At the LAK on r2SCAN geometries level, an O atom (neighbours Zn at 1.96 Å (which has 4 O), Zn at 1.99 Å (4 O), Zn at 1.99 Å (5 O), In at 2.19 Å (4 O); 2.51 Å from the defect) at an O vacancy with one H 2.9 Å away (charge -1; as H on metal; the missing O was bonded to 1 In and 3 Zn; the metals nearest to the vacant site are Zn at 1.5 Å, Zn at 1.6 Å, Zn at 1.9 Å, In at 2.7 Å and In at 2.9 Å) in amorphous In-Zn-O with In:Zn = 1:2 (remark: such values missed their lab check; a learned potential made the glass; metals trap two of the electrons, and in HSE06 such forms are almost never as stable as charge +1) shows a quadrupole coupling C_Q of ¹⁷O of -2.38 MHz and a field-gradient asymmetry η of 0.51.

According to HSE06 on r2SCAN geometries, an O atom (bonded to 3 Ga; 2.38 Å from the defect) at an O vacancy with one H 4.1 Å away (charge +1; as H on metal; the missing O was bonded to 3 Ga; the metals nearest to the vacant site are Ga at 2.2 Å, Ga at 2.6 Å, Ga at 2.9 Å, Ga at 3.1 Å and Ga at 3.1 Å) in amorphous In-Ga oxide (In:Ga = 1:5) (remark: such values missed their lab check; a learned potential made the glass) has a quadrupole coupling C_Q of ¹⁷O of 5.65 MHz.